- tetragonal InAgTi2(110) surface (P4mm, #99), 7.0 Å film: revPBE (remark: doubtful: it includes the strain energy of another functional's geometry) surface energy 1.07 J/m²
- L12 Pd3Fe (Pm-3m), (111) surface, 8.8 Å film: PBEsol surface energy 1.73 J/m²
- B2 AuMg (Pm-3m), (110) surface, 18.4 Å film: LDA (VWN) (remark: doubtful: it includes the strain energy of another functional's geometry) surface energy 1.05 J/m²
- chalcopyrite ZnSiAs2(110) surface, 7.9 Å film: PBEsol surface energy 0.75 J/m²
- m-HfO2(001) surface, 5.3 Å film: PBE (remark: doubtful: the cells may differ in a second way, such as a distortion that only some of them made, so their differences needn't come from the stated change) surface energy 1.17 J/m²
- rhombohedral ordered GaP0.2As0.8(11-20) surface (R3m, #160), 8.1 Å film: r2SCAN+D3(BJ)-ATM (remark: doubtful: it includes the strain energy of another functional's geometry) surface energy 0.83 J/m²
- high-pressure rhombohedral KO3Cl(11-20) surface, 11.4 Å film: r2SCAN surface energy 0.18 J/m²
- trigonal ordered In0.5Al0.5N(11-20) surface (P3m1, #156), 8.3 Å film: r2SCAN (remark: doubtful: it includes the strain energy of another functional's geometry) surface energy 1.53 J/m²
- orthorhombic ordered NiGe0.5Si0.5(010) surface (Pmc2_1, #26), 11.2 Å film: BLYP (remark: doubtful: it includes the strain energy of another functional's geometry) surface energy 1.47 J/m²
- rhombohedral WVCN(11-20) surface (R3m, #160), 7.6 Å film: PBEsol (remark: doubtful: it includes the strain energy of another functional's geometry) surface energy 2.63 J/m²
- chalcopyrite ZnGeP2(110) surface, 3.8 Å film: PBE (remark: doubtful: it includes the strain energy of another functional's geometry) surface energy 0.57 J/m²
- α-quartz SiO2(0001) surface, 5.5 Å film: LDA surface energy 2.85 J/m²; vs experiment: SiO2 (quartz, P3121): mean surface energy 0.78 J/m² (powder)
- rhombohedral MnNb(10-10) surface (R-3m, #166), 3.4 Å film: LDA (remark: doubtful: it includes the strain energy of another functional's geometry) surface energy 2.53 J/m²
- WCoCuAl (P4mm), (110) surface, 7.9 Å film: LDA (remark: doubtful: it includes the strain energy of another functional's geometry) surface energy 2.54 J/m²
- orthorhombic MoNbAs2(100) surface (Imm2, #44), 5.0 Å film: LDA surface energy 1.91 J/m²
- B2 AlNi(110) surface (Pm-3m, #221), 8.1 Å film: PBE (remark: doubtful: it includes the strain energy of another functional's geometry) surface energy 1.54 J/m²
- rhombohedral ordered SrClBr0.5I0.5(11-20) surface (R3m, #160), 9.6 Å film: PBE surface energy 0.16 J/m²
- CsInTe3 (P21/c), (010) surface, 19.9 Å film: PBEsol surface energy 0.10 J/m²
- trigonal NiCoFe(11-20) surface (P3m1, #156), 8.0 Å film: PBE surface energy 2.12 J/m²
- monoclinic Cu6Ni(001) surface (C2/m, #12), 7.6 Å film: WC (remark: doubtful: it includes the strain energy of another functional's geometry) surface energy 1.95 J/m²
- tetragonal NbTaMgO6(101) surface (P-42_1m, #113), 8.4 Å film: SevenNet-l3i5 (machine-learned potential) surface energy 0.98 J/m²
- tetragonal Mn2BaP2(101) surface (I4/mmm, #139), 10.8 Å film: PBEsol surface energy 1.36 J/m²
- wurtzite MgTe (P63mc), (10-10) surface, 16.0 Å film: PET-OMAD-S (machine-learned potential) surface energy 0.31 J/m²
- trigonal ordered ZnS0.5Se0.5(11-20) surface (P3m1, #156), 3.9 Å film: PBEsol surface energy 0.35 J/m²
- trigonal ordered MgS0.5Se0.5(11-20) surface (P3m1, #156), 12.5 Å film: PET-OMAD-S (machine-learned potential) surface energy 0.49 J/m²
- rock-salt TiN (Fm-3m), (001) surface, 4.2 Å film: PBE surface energy 1.32 J/m²
- tetragonal BaO2 (I4/mmm), (001) surface, 16.9 Å film: LAK (remark: doubtful: it includes the strain energy of another functional's geometry) surface energy 0.38 J/m²
- TiO2(B) (C2/m, #12), (001)-oriented surface, 6.3 Å film: PBEsol (remark: doubtful: it includes the strain energy of another functional's geometry) surface energy 0.61 J/m²; vs experiment: TiO2 (rutile, P42/mnm): mean surface energy 2.2 J/m² (anhydrous surface)
- ZrSn2 (Fddd), (010) surface, 4.8 Å film: PBE surface energy 1.12 J/m²
- orthorhombic Si2C(100) surface (Imm2, #44), 4.8 Å film: PET-MAD-S 1.6 (machine-learned potential) surface energy 1.94 J/m²
- hexagonal ordered Cd0.5Zn0.5(11-20) surface (P-6m2, #187), 5.8 Å film: revPBE surface energy 0.57 J/m²
- monoclinic NbAs2(100) surface (C2/m, #12), 8.1 Å film: PET-MAD-S 1.6 (machine-learned potential) surface energy 1.46 J/m²